an isolated pair of neutral F and Cu atoms (lowest electronic state found, classical scattering by the repulsive part of the potential, by centre-of-mass energy) was studied in scalar-relativistic Hartree-Fock (remark: not checked against measurements), where its MTCS at 100 eV equals 2.34 Å², its MTCS at 300 eV equals 1.33 Å², its MTCS at 1000 eV equals 0.644 Å² and its MTCS at 3000 eV equals 0.297 Å².
Within scalar-relativistic LDA, an isolated neutral P–Ba atom pair (lowest electronic state found, classical scattering by the repulsive part of the potential, by centre-of-mass energy) (remark: not checked against measurements) is found to have a MTCS at 100 eV of 4.64 Å², a MTCS at 300 eV of 2.72 Å², a MTCS at 1000 eV of 1.32 Å² and a MTCS at 3000 eV of 0.631 Å².
an isolated neutral He–La atom pair (lowest electronic state found, classical scattering by the repulsive part of the potential, by centre-of-mass energy) was studied in scalar-relativistic ωB97M-V (remark: not checked against measurements), where its MTCS at 100 eV equals 1.97 Å², its MTCS at 300 eV equals 0.990 Å², its MTCS at 1000 eV equals 0.392 Å² and its MTCS at 3000 eV equals 0.148 Å².
an isolated neutral P–Hg atom pair (lowest electronic state found, classical scattering by the repulsive part of the potential, by centre-of-mass energy) was studied in scalar-relativistic PBE0 (remark: not checked against measurements), where its MTCS at 100 eV equals 4.16 Å², its MTCS at 300 eV equals 2.61 Å², its MTCS at 1000 eV equals 1.40 Å² and its MTCS at 3000 eV equals 0.706 Å².